formula & symmetry & case & method & remark & substitution energy E$_{sub}$ [eV] \\
\hline
TaNbV$_{2}$N$_{4}$ & P-6m2 & substitutional C on the N site (next to 3 Ta and 3 V), substituted fraction x = 1/16 & OFR2 & doubtful: it includes the strain energy of another functional's geometry & 1.54 \\
BaSb$_{3}$ & C2/m & substitutional Sn on the Sb site (3-fold site), substituted fraction x = 1/24 & DFT-HSE06 & - & 0.11 \\
La2W3O12 & C2/c & Cr substituting for W (4-fold site), 1 in 6 & r²SCAN+rVV10 & - & 2.00 \\
Sr$_{2}$CuSi & R3m & substitutional Ca on the Sr site (site 2 of 2), substituted fraction x = 1/26 & PBEsol+D3(BJ) & doubtful: it includes the strain energy of another functional's geometry & -0.09 \\
AgNCO & R-3 & substitutional As on the N site, substituted fraction x = 1/12 & PET-OMat-S (machine-learned potential) & - & 1.80 \\
Sc$_{2}$CuSe$_{4}$ & I4$_{1}$/amd & substitutional Cl on the Se site, substituted fraction x = 1/16 & DFT-HSE06 & - & -1.80 \\
B2 TiRu & Pm-3m & Ag substituting for Ti, 1 in 16 & MS-PBEl & doubtful: it includes the strain energy of another functional's geometry & 3.01 \\
Ti$_{2}$GaN & P6$_{3}$/mmc & substitutional Ta on the Ti site, substituted fraction x = 1/16 & DFT-r2SCAN & - & 1.13 \\
Ti$_{4}$Fe$_{3}$Ni & Pmmm & substitutional Zr on the Ti site (next to 8 Fe), substituted fraction x = 1/16 & DFT-r2SCAN & - & 0.79 \\
BaHfN$_{2}$ & P4/nmm & substitutional Ti on the Hf site, substituted fraction x = 1/8 & DFT-PBEsol & - & 0.24 \\
fergusonite LuNbO$_{4}$ & C2/c & substitutional Pt on the Lu site, substituted fraction x = 1/4 & DFT-PBEsol & - & 10.80 \\
CdZn$_{3}$SeTe$_{3}$ & R3m & substitutional Bi on the Te site (site 3 of 3), substituted fraction x = 1/12 & DFT-r2SCAN & - & 2.06 \\
Fe$_{2}$AgS$_{3}$ & Cmce & substitutional Bi on the S site (4-fold site), substituted fraction x = 1/12 & r²SCAN+rVV10 & doubtful: it includes the strain energy of another functional's geometry & -2.39 \\
L12 Pt$_{3}$Al & - & substitutional Cr on the Al site, substituted fraction x = 1/8 & DFT-PBEsol & - & 2.15 \\
Fe13Ge3 & Pm-3m & Pt substituting for Fe (site 1 of 4), 1 in 26 & DFT-r2SCAN & doubtful: it includes the strain energy of another functional's geometry & 0.47 \\
Mo4S2Se3Te3 & P1 & Sb substituting for Te (site 2 of 3), 1 in 6 & r²SCAN+D3(BJ) & - & 1.20 \\
Sc$_{3}$CuZn$_{3}$Si$_{2}$ & P31m & substitutional In on the Si site, substituted fraction x = 1/6 & DFT-HSE06 & - & 1.28 \\
InGaSe$_{2}$ & Pmma & substitutional Tl on the In site, substituted fraction x = 1/8 & PBEsol+D3(BJ) & doubtful: it includes the strain energy of another functional's geometry & 0.63 \\
FeIr$_{4}$ZnGa$_{2}$ & P4/mmm & substitutional Sn on the Ga site (site 1 of 2), substituted fraction x = 1/8 & SevenNet-l3i5 (machine-learned potential) & doubtful: it relaxed to a cell whose proportions differ from the given one's by over 8% & 0.87 \\
La$_{4}$GeTe$_{3}$ & Cmmm & substitutional Se on the Te site (site 2 of 2), substituted fraction x = 1/12 & SG4 & doubtful: it includes the strain energy of another functional's geometry & -0.82 \\
Ca$_{2}$Pd & P31m & substitutional Zn on the Pd site (site 2 of 2), substituted fraction x = 1/9 & r²SCAN+rVV10 & - & 1.02 \\
In$_{4}$Ga$_{3}$P$_{3}$As$_{4}$ & Cm & substitutional Zn on the In site (next to 3 As and 1 P), substituted fraction x = 1/12 & DFT-PBEsol & - & 0.24 \\
CaLa$_{5}$ & P4/mmm & substitutional Hf on the Ca site, substituted fraction x = 1/4 & DFT-PBEsol & - & 1.01 \\
CaAgZnSi$_{2}$ & I-4m2 & substitutional Mg on the Ag site, substituted fraction x = 1/5 & PET-OMat-S (machine-learned potential) & - & 0.09 \\
RhNi$_{3}$Al$_{4}$ & P4/mmm & substitutional Cu on the Ni site (site 1 of 2), substituted fraction x = 1/12 & DFT-PBEsol & - & 0.85 \\
Sr$_{2}$Au$_{3}$CuGa$_{4}$ & C222 & substitutional Hg on the Ga site (site 1 of 3), substituted fraction x = 1/12 & r²SCAN+SOC & doubtful: it includes the strain energy of another functional's geometry & 0.43 \\
Mg$_{2}$SnSiN$_{4}$ & I-42m & substitutional Al on the Si site, substituted fraction x = 1/5 & r²SCAN+rVV10 & - & 1.87 \\
Ca$_{2}$CuGa$_{3}$Al$_{4}$ & C222 & substitutional Ge on the Ga site (5-fold site), substituted fraction x = 1/9 & DFT (LDA) & doubtful: it includes the strain energy of another functional's geometry & 0.13 \\
Pd$_{5}$AuAl$_{6}$ & P2/m & substitutional In on the Pd site (site 2 of 3), substituted fraction x = 1/20 & PET-OMAD-S (machine-learned potential) & - & 2.90 \\
HfPt3S8 & C2/m & Bi substituting for Pt (site 2 of 2), 1 in 9 & DFT-r2SCAN & doubtful: it includes the strain energy of another functional's geometry & 1.19 \\
B11 TiAu & - & substitutional Ge on the Au site, substituted fraction x = 1/16 & DFT-HSE06 & - & 0.33 \\
Hf$_{5}$Si$_{3}$ & P6$_{3}$/mcm & substitutional Al on the Hf site (8-fold site), substituted fraction x = 1/20 & SOGGA & doubtful: it includes the strain energy of another functional's geometry & 1.17 \\